{"compound": "(01-12) surface of InF3", "system": "ligand transfer F* + B(CH3)3 → CH3* + BF(CH3)2, which hands CH3 to a top In atom (originally bonded to 6 F), cell area 1.17 nm²", "method": "r2SCAN+rVV10", "remark": "not checked against measurements", "energy of the most strongly bound state found (relative to the separated reactants) [eV]": -1.08, "reaction energy (from the most strongly bound state found to the separated products) [eV]": 1.13}
{"compound": "fluorinated β-Ga2O3 (010) surface with an F coverage of 11.6 nm⁻²", "system": "ligand transfer F* + SiF3Cl → Cl* + SiF4, which hands Cl to a top Ga atom (originally bonded to 3 F and 2 O), cell area 1.37 nm²", "method": "RPBE//r2SCAN+rVV10", "remark": "not checked against measurements; the surface is metastable, as it has a lower form", "energy of the most strongly bound state found (relative to the separated reactants) [eV]": -0.16}
{"compound": "fluorinated monoclinic ZrO2(-111), with 18.0 F per nm²", "system": "ligand transfer F* + SnCl4 → Cl* + SnFCl3, which hands Cl to a top Zr atom (originally bonded to 5 F and 3 O), 1.33 nm² cell", "method": "r2SCAN+rVV10", "remark": "not checked against measurements; the starting site has a lower form; the surface is metastable, as it has a lower form", "energy of the most strongly bound state found (relative to the separated reactants) [eV]": -0.71}
{"compound": "fluorinated (10-10) facet of wurtzite-phase ZnO carrying 11.9 F per square nanometre", "system": "ligand transfer F* + BCl3 → Cl* + BFCl2, which hands Cl to a top Zn atom (originally bonded to 4 F and 1 O; already with 1 Cl in place of as many F), cell area 1.34 nm²", "method": "rev-vdW-DF2//r2SCAN+rVV10", "remark": "not checked against measurements; the surface is metastable, as it has a lower form", "energy of the most strongly bound state found (relative to the separated reactants) [eV]": -1.66, "reaction energy (from the most strongly bound state found to the separated products) [eV]": 0.68}
{"compound": "(100)-oriented β-ZrF4 surface", "system": "ligand transfer F* + In(CH3)3 → CH3* + InF(CH3)2, which hands CH3 to a top Zr atom (originally bonded to 6 F), cell area 1.54 nm²", "method": "HSE06-D3(BJ)//r2SCAN+rVV10", "remark": "not checked against measurements", "energy of the most strongly bound state found (relative to the separated reactants) [eV]": -1.37, "reaction energy (from the most strongly bound state found to the separated products) [eV]": 2.41}
{"compound": "fluorinated α-Al2O3(0001), with 10.2 F per nm²", "system": "ligand transfer F* + AlCl2(CH3) → Cl* + AlFCl(CH3), which hands Cl to a top Al atom (originally bonded to 2 O and 2 F), 1.37 nm² cell", "method": "RPBE//r2SCAN+rVV10", "remark": "not checked against measurements; the starting site has a lower form", "energy of the most strongly bound state found (relative to the separated reactants) [eV]": -0.74, "reaction energy (from the most strongly bound state found to the separated products) [eV]": 0.77}
{"compound": "sixfold-coordinated site on GaF3(01-12)", "system": "ligand transfer F* + TiCl4 → Cl* + TiFCl3, which hands Cl to a top Ga atom (originally bonded to 6 F), cell area 2.01 nm²", "method": "RPBE//r2SCAN+rVV10", "remark": "not checked against measurements", "energy of the most strongly bound state found (relative to the separated reactants) [eV]": 0.02, "reaction energy (from the most strongly bound state found to the separated products) [eV]": -0.09}
{"compound": "amorphous HfOF2 model", "system": "ligand transfer F* + BCl3 → Cl* + BFCl2, which hands Cl to a top Hf atom (originally bonded to 6 F), cell area 1.39 nm²", "method": "ωB97M-V//r2SCAN+rVV10", "remark": "not checked against measurements; one site of one small amorphous model", "energy of the most strongly bound state found (relative to the separated reactants) [eV]": -1.40, "reaction energy (from the most strongly bound state found to the separated products) [eV]": 1.04}
{"compound": "fivefold-coordinated site on the α-AlF3 (01-12) surface", "system": "ligand transfer F* + AlCl(CH3)2 → Cl* + AlF(CH3)2, which hands Cl to a top Al atom (originally bonded to 5 F; already with 1 Cl in place of as many F), cell area 1.92 nm²", "method": "ωB97M-V//r2SCAN+rVV10", "remark": "not checked against measurements", "energy of the most strongly bound state found (relative to the separated reactants) [eV]": -2.71}
{"compound": "(0001) surface of LaF3", "system": "ligand transfer F* + HCl → Cl* + HF, which hands Cl to a top La atom (originally bonded to 9 F), cell area 1.33 nm²", "method": "rev-vdW-DF2//r2SCAN+rVV10", "remark": "not checked against measurements", "energy of the most strongly bound state found (relative to the separated reactants) [eV]": -0.83, "reaction energy (from the most strongly bound state found to the separated products) [eV]": 0.72}
{"compound": "fluorinated In2O3(111) surface of the bixbyite phase at a F coverage of 3.4 nm⁻²", "system": "ligand transfer F* + SiCl2(CH3)2 → Cl* + SiFCl(CH3)2, which hands Cl to a top In atom (originally bonded to 3 O and 3 F), cell area 1.78 nm²", "method": "ωB97M-V//r2SCAN+rVV10", "remark": "not checked against measurements", "energy of the most strongly bound state found (relative to the separated reactants) [eV]": -2.04, "reaction energy (from the most strongly bound state found to the separated products) [eV]": 0.95}
{"compound": "(111) surface of CaF2", "system": "ligand transfer F* + HBr → Br* + HF, which hands Br to a top Ca atom (originally bonded to 7 F), cell area 1.52 nm²", "method": "RPBE//r2SCAN+rVV10", "remark": "not checked against measurements", "energy of the most strongly bound state found (relative to the separated reactants) [eV]": -0.34, "reaction energy (from the most strongly bound state found to the separated products) [eV]": 0.33}